{"compound": "Si(111), with one H on each top Si atom", "system": "C atom (in C5H3F6O2; bonded to 3 F and C; one of 2 alike) of reacted hexafluoroacetylacetone (enol) (turned into C5H3F6O2 (with H from the slab, on Si)), coverage 0.87 per nm²", "method": "r²SCAN ΔSCF on r²SCAN+rVV10 geometries", "remark": "not checked against measurements; other products may be lower; less sure, as electrons probably drifted into a level that the hole pulls down", "core-level C 1s binding-energy shift (relative to C bonded to 3 F and C in gaseous Hhfac, 1.34, 1.34, 1.34 and 1.52 Å from its heavy neighbours) [eV]": -2.06, "final-state (screening) part of the C 1s shift (relative to C bonded to 3 F and C in gaseous Hhfac, 1.34, 1.34, 1.34 and 1.52 Å from its heavy neighbours) [eV]": -1.07}
{"compound": "the third intermediate in the aqueous cleavage of the Si-N bond of Si(NH2)2F-NHSiH3 (a cluster model of silicon nitride) by water (helped by acetic acid)", "system": "3 further explicit waters, etchant at 1 mol/L, associative path; at this point: adduct", "method": "ωB97M-V/SMD//B3LYP-D4", "Si-N Wiberg bond order (bond to the leaving group)": 0.48, "intrinsic atomic orbital charge on the central Si [e]": 1.83, "intrinsic atomic orbital charge on the leaving N [e]": -0.95, "Si-O Wiberg bond order (new bond)": 0.78}
{"compound": "gaseous AlHMeCl", "system": "name: chlorohydrido(methyl)aluminium", "method": "binary-encounter-Bethe (BEB) theory on Hartree-Fock orbitals with an ωB97M-V threshold", "remark": "not checked against measurements", "peak total electron-impact ionization cross section [Å²]": 9.44, "electron energy at the peak of the ionization cross section [eV]": 66}
{"compound": "elementary step cyclo[CH(SiH3)CHCHCHCH]* ⟶ cyclo[CH(SiH2)CHCHCHCH]* + H* on the Ni-terminated (100) facet of δ-Ni2Si in the cell setting b < a < c", "method": "rev-vdW-DF2", "remark": "this method missed its lab check; it probably has a faster way to split", "activation barrier from the adsorbed reactant [eV]": 0.02, "energy of the transition state relative to the gas-phase reactant [eV]": -3.06}
{"compound": "amorphous InGaZnO4 (cooled at 3 K/ps)", "system": "O atom (bonded to 2 In, 1 Ga and 1 Zn; to 1 In, 1 Ga and 1 Zn without the defect; 2.89 Å from the defect) at an O vacancy holding two H (charge 0; as two H on metals; the missing O was bonded to 1 In, 1 Ga and 1 Zn; nearest metals Zn at 2.1 Å, In at 2.1 Å, Zn at 2.7 Å, Ga at 3.0 Å and Ga at 3.1 Å)", "method": "HSE06 on r²SCAN geometries", "remark": "such values missed their lab check; a learned potential made the glass", "quadrupole coupling C_Q of ¹⁷O [MHz]": -2.40}
{"compound": "amorphous InZnO_x (In/Zn = 2/1)", "system": "O atom (bonded to 4 In; 1.65 Å from the defect) at an O vacancy (charge +2; the missing O was bonded to 4 In; nearest metals In at 2.0 Å, In at 2.1 Å, In at 2.3 Å, In at 2.6 Å and In at 3.4 Å)", "method": "DFT (r2SCAN)", "remark": "not checked against measurements; a learned potential made the glass; without the cell's charged background, about 0.2 eV higher per unit of positive charge; with the core hole its sign may differ", "initial-state O 1s binding-energy shift (relative to its element's mean in the defect-free film) [eV]": 0.74, "initial-state O 1s binding-energy shift (relative to the same atom without the defect) [eV]": 0.49}
{"compound": "CHNH2(ads) → CNH2(ads) + H(ads) on Ti5Si3(0001) with mixed Si/Ti termination", "method": "RPBE//rev-vdW-DF2", "remark": "the program warned about an electronic state; its magnetic state may differ from rev-vdW-DF2's", "activation barrier from the adsorbed reactant [eV]": 0.78}
{"compound": "gas-phase dissociation ZrCl2(OMe)2⁺ → ZrCl(OMe)2⁺ + Cl", "method": "ωB97M-V//ωB97X-D3(BJ)", "remark": "not checked against measurements", "dissociation energy at 0 K [eV]": 1.59}
{"compound": "unsupported 5-cation-layer ZrO2 (211) slab cleaved from the antipolar Pbca phase", "system": "orientation given for a 10.1 × 5.3 × 5.1 Å bulk cell, each surface carrying 4 adsorbed H2O per 91 Å²", "method": "r²SCAN+rVV10", "remark": "not checked against measurements; sensitive to the arrangement of H; the k-mesh can miss a band edge", "electron affinity (from the bulk band edge, mean of both faces) [eV]": 2.08}
{"compound": "bare Ru(0001) slab", "system": "surface Ru atom (bonded to H and 9 Ru; level with the adsorbate-free surface's top heavy atom; one of 2 alike) beside reacted MeCHO (split into C2H3O (on Ru) and H (on Ru)), θ = 0.99 nm⁻²", "method": "r²SCAN+rVV10", "remark": "other products may be lower", "bond length Ru-H [Å]": 1.94, "shortest bond length Ru-Ru [Å]": 2.56, "longest bond length Ru-Ru [Å]": 2.77}
{"compound": "Si dangling bond (backed by two Si and one O) near the interface of SiO2 on Si(001) under 1.5% biaxial tension", "system": "0.7 Å into the Si from interface 2, total charge 0, reaction: Si• + H2 → Si-H + H", "method": "HSE06 + transition-state theory with a kT/h prefactor", "remark": "one path at one site in one model; the released atom ends up bonded, not free; this method missed its lab check", "log10 of the zero-point-corrected forward rate per second (at 125 °C)": 8.0, "log10 of the zero-point-corrected forward rate per second (at 400 °C)": 10.2}
{"compound": "PhSH adsorbed on amorphous SiO2 with 4.1 Si-CH3 per nm²", "system": "coverage 0.69 × 10¹⁴ cm⁻², molecular state", "method": "RPBE-D3//r²SCAN+rVV10", "remark": "not checked against measurements; one small patch, and a learned potential made the glass", "adsorption energy (negative if bound) [eV]": -0.77}
{"compound": "WO2Cl2/t-WSi2(112) (Si-terminated)", "method": "detailed balance with unit sticking on r²SCAN+rVV10//rev-vdW-DF2", "remark": "the same calculation in rev-vdW-DF2 missed its lab check on binding energies", "log10 of the desorption rate constant in s⁻¹ (200 °C)": -16.5, "log10 of the desorption rate constant in s⁻¹ (300 °C)": -10.5, "log10 of the desorption rate constant in s⁻¹ (400 °C)": -6.3}
{"compound": "splitting of chemisorbed CH3NCH2 into adsorbed CH3NCH and a hydrogen adatom on Si-terminated Mo3Si(110)", "method": "RPBE//rev-vdW-DF2", "remark": "not checked against measurements", "reaction energy (each species adsorbed separately) [eV]": 0.46}
{"compound": "isolated Pt adatom on the bare InP(110) surface", "method": "r²SCAN+rVV10", "remark": "this method missed its lab check on barriers; the adatom is metastable, as it's lower once it enters or rearranges the surface; it may sink or react before it hops", "hopping diffusion barrier in the easiest direction [eV]": 0.741, "hopping diffusion barrier in the second easiest direction [eV]": 1.191}
{"compound": "(-111)-oriented monoclinic HfO2 after surface hydroxylation (2.3 × 10¹⁴ terminal and 2.3 × 10¹⁴ bridging OH groups/cm²)", "system": "P atom (in C4H10O3P; bonded to 3 O and C) of reacted BuPO3H2 (split into C4H10O3P (on Hf) and H (on O)), θ = 0.76 nm⁻²", "method": "PBEsol ΔSCF on r²SCAN+rVV10 geometries", "remark": "its lab check passed, but had no case like this; other products may be lower", "core-level P 2p3/2 binding energy (from the vacuum level of the adsorbate-free surface, calibrated to one measured line) [eV]": 138.08}
{"compound": "TaN", "space_group": "P-62m", "system": "interstitial Cl, Cl takes a site of N and pushes that atom out, under 1 bar of Cl2, if no compound forms", "method": "PBEsol on rescaled r²SCAN geometries", "remark": "not checked against measurements; the small cell strains the interstitial, raising its energy", "log10 of the solubility in Cl atoms per host atom (100 °C)": -91.7, "log10 of the solubility in Cl atoms per host atom (400 °C)": -53.0, "log10 of the solubility in Cl atoms per host atom (800 °C)": -34.9}
{"compound": "Zr adatom on Al-terminated D023 Al3Zr(001)", "system": "unreconstructed surface, lowest-energy termination", "method": "PBEsol + transition-state theory with r²SCAN vibrations", "remark": "the same calculation in r2SCAN missed its lab check on pure metals' adatoms; its lowest form is Zr on Al's site plus Al adatom; this ideal face wouldn't be stable in equilibrium", "log10 of the defect's own diffusion coefficient in cm²/s at 300 °C": -20.8, "log10 of the surface mass-transport diffusivity δD in cm³/s at 100 °C (stoichiometric crystal)": -54.0, "log10 of the surface mass-transport diffusivity δD in cm³/s at 300 °C (stoichiometric crystal)": -38.6, "log10 of the surface mass-transport diffusivity δD in cm³/s at 400 °C (stoichiometric crystal)": -34.4}
{"compound": "amorphous Zn2SiO4 network", "system": "reaction Si-O + HF → Si-F + H-O of one molecule with one Si-O bond, at one 1.64 Å bond chosen for a low-energy saddle point, where the Si under attack has 4 O neighbours and the leaving O has 1 Si and 2 Zn, its other bonds lying at 108° and 125° to this one", "method": "transition-state theory on r²SCAN+rVV10", "remark": "not checked against measurements; a learned potential made the glass; other bonds change too; may be several orders of magnitude too high; the search is unsure in glasses with a metal; the molecule is no longer intact at the start; rough, as the saddle's unstable mode wasn't resolved; a higher saddle may lie on the way; no tunnelling or back reaction", "log10 of the rate constant in s⁻¹ (once the molecule is beside the bond, 25 °C)": 2.0}
{"compound": "(100) facet of TiN, N/Ti-terminated, with adsorbed C6H6", "system": "supercell area of 1.34 nm²", "method": "rev-vdW-DF2", "work function (3.0 per nm²) [eV]": 2.78, "mean Bader charge per adsorbate (3.0 per nm²) [e]": -0.06, "work function (4.5 per nm²) [eV]": 2.67, "mean Bader charge per adsorbate (4.5 per nm²) [e]": -0.03}
{"compound": "Cu(111) (clean surface)", "system": "reaction SiH2I2 → SiH2I* + I* at a full inhibitor layer of aniline (bound by aniline → C6H6N* + ½ H2; 5.4 per nm²), less one molecule per cell,, surface cell area 1.48 nm²", "method": "rev-vdW-DF2//r²SCAN+rVV10", "remark": "not checked against measurements; the top may be a constrained point on the way into the layer", "transition-state energy (relative to the separated reactants) [eV]": 0.08}
{"compound": "β-silicon nitride", "system": "vacant Si site (Va_{Si}), lowest-energy structure taken separately for each charge", "method": "hybrid DFT (HSE06)", "remark": "not checked against measurements", "change in formation energy at a hydrostatic volume change of -1.5% (charge -2, Fermi level at the valence band top) [meV]": -40, "change in formation energy at a hydrostatic volume change of +1.5% (charge -2, Fermi level at the valence band top) [meV]": 17, "change in formation energy at -2% biaxial strain in the (001) plane (charge -2, Fermi level at the valence band top) [meV]": -333, "change in formation energy at +2% biaxial strain in the (001) plane (charge -2, Fermi level at the valence band top) [meV]": 120, "change in formation energy at -1% strain under uniaxial stress along [100] in the most favourable orientation (charge -2, Fermi level at the valence band top) [meV]": -103, "change in formation energy at +1% strain under uniaxial stress along [100] in the most favourable orientation (charge -2, Fermi level at the valence band top) [meV]": -46}
{"compound": "Si2N2O (disilicon dinitride oxide)", "space_group": "No. 36", "system": "vacancy–F complex (Va_{N}–F_{O}), charge -1, spin 1/2, about C1 symmetry, nucleus: Si with 3 N at 1.75 to 1.77 Å and 1 Si at 2.51 Å, 2.51 Å from the atom with the most spin", "method": "DD-PBE0 on HSE06 geometries", "remark": "the isotropic part lacks core polarization", "isotropic ²⁹Si hyperfine coupling a [MHz]": -529, "axial ²⁹Si hyperfine coupling b (A∥ = a + 2b) [MHz]": -22.8}
{"compound": "Zn lattice-matched in-plane to an W(110) substrate", "method": "rev-vdW-DF2", "remark": "the same calculation in r2SCAN+rVV10 missed its lab check on wetting", "energy per atom to add monolayer 1 from the unstrained bulk metal (negative if it wets) [eV]": -0.76, "energy per atom to add monolayer 2 from the unstrained bulk metal [eV]": -0.04, "energy per atom to add monolayer 3 from the unstrained bulk metal [eV]": 0.04, "change in surface energy from the first monolayer, against the bulk metal [J/m²]": -1.70, "binding energy per atom of the first monolayer against free atoms (positive if bound) [eV]": 1.86, "energy per atom to bury the first monolayer under the substrate's top layer [eV]": 1.59}
{"compound": "one Mn atom on free-standing monolayer h-BN with a six-atom hole (one ring) whose 6 rim atoms each carry one H", "method": "r²SCAN+rVV10", "remark": "not checked against measurements", "barrier to pass through the sheet from where it lands [eV]": 1.28}
{"compound": "Ge (germanium)", "system": "divacancy (Va_{Ge}–Va_{Ge}), at the measured lattice, charge -2, spin 1, about C2h symmetry, nucleus: Ge with 4 Ge at 2.45 to 2.46 Å, 6.19 Å from the atom with the most spin, mean of 4 alike", "method": "PBEsol on HSE06 geometries", "remark": "the ground state is unsure; probably depends on the cell's size; the isotropic part lacks core polarization", "isotropic ⁷³Ge hyperfine coupling a [MHz]": -2.74, "axial ⁷³Ge hyperfine coupling b (A∥ = a + 2b) [MHz]": -0.16}
{"compound": "NCO⁺ + TeCl + 2e⁻ fragmentation channel of gas-phase TeCl(NCO) under electron impact", "method": "ωB97M-V//ωB97X-D3(BJ)", "remark": "not checked against measurements", "thermochemical threshold energy at 0 K [eV]": 14.10}
{"compound": "W(110) with 8.0 F per nm² on its terrace", "system": "etch step *WO2 + *F → WO2F(g) (the W is an adatom, and takes F from the terrace), 1.13 nm² cell", "method": "transition-state theory on rev-vdW-DF2//r²SCAN+rVV10", "remark": "not checked against measurements; a higher saddle may lie on the way; the products lie above the transition state", "log10 of the rate constant of crossing the barrier in s⁻¹ (25 °C)": -3.2, "log10 of the rate constant of crossing the barrier in s⁻¹ (250 °C)": 3.7, "log10 of the rate constant of crossing the barrier in s⁻¹ (600 °C)": 7.3}
{"compound": "a single Cu adatom on bare GaAs(110)", "method": "transition-state theory on rev-vdW-DF2 with r²SCAN+rVV10's prefactor", "remark": "the same calculation in r2SCAN+rVV10 missed its lab check on barriers; the adatom is metastable, as it's lower once it enters or rearranges the surface", "rate per path of hopping in the easiest direction (25 °C) [s⁻¹]": 9.2e+10}
{"compound": "Si0.5Ge0.5(100)-(2×1), with one H on each dimer atom", "system": "band of the umbrella of CH3 bonded to N (mixed with the antisymmetric deformation of CH3 bonded to N; 7 modes per cell) at the reacting site after the step Si-H* + Hf(NMe2)4 → Si-Hf(NMe2)3* + HNMe2, 1.2 nm² cell", "method": "r²SCAN+rVV10", "remark": "not checked against measurements; this method's intensities are noisy on Si and Ge, and weak ones by twofold or more; one random arrangement of the alloy; the product may have lower forms", "infrared intensity (per cell, field normal to the surface) [km/mol]": 6.3}
{"compound": "adsorbed CH3CH(CH3)O layer on the Si-terminated (210) surface of TiSi (lattice constants b < c < a)", "system": "supercell area of 0.97 nm²", "method": "rev-vdW-DF2", "remark": "not checked against measurements", "mean formation energy per adsorbate (1.0 per nm², against CH4(g), H2O(g) and H2(g)) [eV]": 0.70, "mean formation energy per adsorbate (2.1 per nm², against CH4(g), H2O(g) and H2(g)) [eV]": 0.63, "mean formation energy per adsorbate (3.1 per nm², against CH4(g), H2O(g) and H2(g)) [eV]": 0.66, "mean formation energy per adsorbate (4.1 per nm², against CH4(g), H2O(g) and H2(g)) [eV]": 0.67, "mean formation energy per adsorbate (5.1 per nm², against CH4(g), H2O(g) and H2(g)) [eV]": 0.99}
{"compound": "hydrogen-free silicon oxycarbide glass with 9 atomic percent carbon (simulated as Si42C10O64)", "system": "one Ar atom, one amorphous cell, at its Si7O7 ring bottleneck, nearest atom 2.26 Å from the center in the gas-free matrix, minimum penetrant–matrix distance Ar–O 2.60 Å", "method": "PBE0-D3(BJ) on r²SCAN+rVV10 geometries", "remark": "not checked against measurements; the glass is a bond-switching model", "barrier to permeation (highest point of the easiest path through the glass, relative to the free gas) [eV]": 1.10, "barrier to diffusion (highest point of the easiest path through the glass, relative to the lowest site) [eV]": 1.35}